the reaction MoO(NH)(OH)* → MoO(OH)N* + H* on Mo/N-terminated β-Mo2N(001)
functional: RPBE//rev-vdW-DF2
remark: this method puts whole depositions too far uphill
ΔE_rxn (species adsorbed separately): -0.23 eV

clean TiN(100), C atom (bonded to 3 H and C) of intact adsorbed EtOH, 0.86 nm⁻² coverage
functional: r2SCAN on r2SCAN+rVV10 geometries
atoms-in-molecules (AIM) charge on C in the ground state: 0.00 e

amorphous HfO2 with 6.7 OH per nm², reaction MoO2Cl2 → MoO2Cl* + Cl* at a full inhibitor layer of butylphosphonic acid (bound by BuPO3H2 + OH* → PC4H10O3* + H2O; 3.3 per nm²), 1.19 nm² cell, gas at 10 Pa
functional: transition-state theory on ωB97M-V//r2SCAN+rVV10
remark: not checked against measurements; an unconfirmed saddle; one patch of a glass that a learned potential made; with estimated vibrations
log10 k_fwd (k_fwd in s⁻¹, adsorbed reactant) at 400 °C: 8.0

Ruddlesden–Popper (RP) compound Ba2ZrO4, epitaxial (001) film, -2% in-plane biaxial strain, I4/mmm symmetry
functional: r2SCAN+rVV10
remark: not checked against measurements
relative contribution of O orbitals to the VB edge: 0.93
relative contribution of Ba orbitals to the VB edge: 0.05
fractional contribution of barium to the conduction band edge: 0.93
fractional contribution of oxygen to the conduction band edge: 0.07

gallium nitride (GaN) in P63mc, Si_Ga at the (11-20) prismatic stacking fault, R = 1/2[1-101], q = +1
functional: PBEsol on r2SCAN geometries
remark: not checked against measurements
segregation energy at the site closest to the fault plane (negative = bound): 0.021 eV
E_seg at the most stable site near the fault, negative for binding: -0.194 eV

amorphous In-Ga-Zn oxide (In:Ga:Zn = 5:1:6), O atom (bonded to 2 In and 2 Zn; 3.36 Å from the defect) at an O vacancy holding one H (charge -1; as H on metal; the missing O was bonded to 2 In and 2 Zn; nearest metals Zn at 2.0 Å, Zn at 2.1 Å, In at 2.1 Å, In at 2.3 Å and In at 3.7 Å)
functional: LAK on r2SCAN geometries
remark: such values missed their lab check; a learned potential made the glass; metals trap two of the electrons, and in HSE06 such forms are almost never as stable as charge +1; includes a lasting rearrangement of the glass
nuclear quadrupole coupling constant C_Q of ¹⁷O: 2.83 MHz

indium gallium zinc oxide (InGaZnO4) in P2/m, N_O-Sn_In complex, ordered cations, ground-state configuration in each charge state
functional: HSE06
remark: the pair may not be bound; not checked against measurements
(+1/0) level relative to the valence band maximum: 0.97 eV
pressure coefficient of the (+1/0) charge transition level with respect to the valence band edge: -20 meV/GPa
pressure coefficient of EC − ε(+1/0): 43 meV/GPa

prereaction complex for gas-phase formation of Rh(SiH2Cl)Cl2(PF3)2 from RhCl(PF3)2 and SiH2Cl2 by oxidative addition (OA), multiplicity: singlet
functional: ωB97X-D3(BJ)
length of the Si–Cl bond that is cleaved in the reaction: 2.12 angstrom
Mayer bond order (MBO) of the Si–Cl bond cleaved during the reaction: 0.91
Rh-Si internuclear distance for the bond formed in going from reactants to products: 3.63 angstrom
MBO(Rh–Si) for the bond formed during the reaction: 0.00
Rh-Cl internuclear distance for the bond formed in going from reactants to products: 2.44 angstrom
MBO(Rh–Cl) for the bond formed during the reaction: 0.41